Calculated properties

LaMnO3 (space group R-3c), double counting: following, kelvin: 600 by PBEsol+DMFT at 600 K -> magnetic ions' share of the states at the poorer edge of the gap by DMFT, taken as 0 if there is no gap or a wide band sets it 0.0 %